harmonic transition-state theory on RPBE//rev-vdW-DF2 run on formation of C₂H₅* and I* from CH₃CH₂I* on the Ir(111) slab with Cp preadsorbed at a surface density of 1.9 nm⁻², 1.61 nm² cell (remark: the layer has a lower arrangement that the search missed; any barrier to entering the layer is left out; further bonds break past the saddle) finished: log10 of the reactive uptake coefficient at 300 °C, excluding site blocking by the layer = -8.6
harmonic transition-state theory on rev-vdW-DF2 run on WOF₄* dissociation into WOF₃* and F* on the Si-terminated (112) surface of tetragonal WSi₂ with 6.4 preadsorbed Cl atoms per nm², 1.24 nm² cell (remark: this method missed its lab check on clean surfaces' barriers; the layer has a lower arrangement that the search missed; the surface itself rearranges; may include a further rebuilding of the surface; may be too fast, as any rise to the separated fragments isn't counted) finished: log10 of the reactive uptake coefficient at 300 °C, excluding site blocking by the layer = -7.1
harmonic transition-state theory on RPBE//rev-vdW-DF2 run on N₂H₄(ads) → 2 NH₂(ads) on Ru(0001) with 5.9 preadsorbed O atoms per nm², 1.02 nm² cell (remark: any barrier to entering the layer is left out) finished: log10 of the reactive uptake coefficient at 300 °C, excluding site blocking by the layer = -0.4
harmonic transition-state theory on RPBE//rev-vdW-DF2 run on Rh(acac)3* → Rh(acac)2* + acac* on B-precovered Rh(111) (23.5 B/nm²), 1.57 nm² cell, acac: acetylacetonate (remark: the layer has a lower arrangement that the search missed; the surface itself rearranges; the search may have missed a lower arrangement of the layer; DFT didn't follow the whole path; may be too fast, as any rise to the separated fragments isn't counted) finished: common logarithm of the reaction probability per molecule striking the surface from the gas at 300 °C = -23.6
harmonic transition-state theory on RPBE//rev-vdW-DF2 run on reaction SiH3N(CH3)2* → N(CH3)2* + SiH3* on Ni-terminated δ-Ni2Si(100) (axes b < a < c) precovered with 13.4 Si per nm², 1.05 nm² cell (remark: the surface itself rearranges; may be too fast, as any rise to the separated fragments isn't counted) finished: common logarithm of the reaction probability per molecule striking the surface from the gas at 300 °C = -11.6
harmonic transition-state theory on rev-vdW-DF2 run on bond cleavage in CH₃OH* yielding CH₂OH* and H* on the (110) facet of Mo after preadsorption of 2.3 C5H4Et per nm², 1.75 nm² cell (remark: this method missed its lab check on clean surfaces' barriers; any barrier to entering the layer is left out) finished: log10 of the reactive uptake coefficient at 300 °C, excluding site blocking by the layer = -5.6
harmonic transition-state theory on RPBE//rev-vdW-DF2 run on reaction Ni(CH2CHCH2)(Cp)* → Ni(CH2CHCH)(Cp)* + H* on Si-terminated NiSi2(111) precovered with 5.2 CH3 per nm², 1.15 nm² cell (remark: may be too fast, as any rise to the separated fragments isn't counted) finished: log10 of the reactive uptake coefficient at 300 °C, excluding site blocking by the layer = -26.3
harmonic transition-state theory on RPBE//rev-vdW-DF2 run on the reaction CH4* → CH3* + H* on Co/Si-terminated CoSi(100) precovered with 6.8 CH3 per nm², 1.17 nm² cell finished: log10 of the reactive uptake coefficient at 300 °C, excluding site blocking by the layer = -16.2